crystal & symmetry & system & theory & remark & DOS near E$_{F}$ (about ±0.2 eV) [states/eV per atom] \\
\hline
Sc2AuGa3 & P3m1 & (11-20) surface, 4.3 Å film & DFT-PBEsol & doubtful & 0.976 \\